When interstitial O near the interface of SiO2 on Si(111) (5.6 Å into the amorphous SiO2 from interface 2, bonded to 2 Si at charge 0, bonded to 2 Si at charge -2) is calculated with HISS (remark: one site in one model; a metastable level in HSE06; the defect moves or rebonds away from this site; the same calculation in HSE06 missed its lab check), the (0/-1) charge transition level above the Si VBM is 0.41 eV.